Calculated properties

Crystal & Symmetry & System & Functional & Remark & Average bond length at the dopant site (24 nearest neighbors) [Å] \\
\hline
B6 La1 & Pm-3m, no. 221 & hafnium atom occupying a lanthanum lattice site, substituted fraction x = 1/4 & DFT (r2SCAN) & doubtful: the result may have an error that comes from the set-up or the analysis & 3.079 \\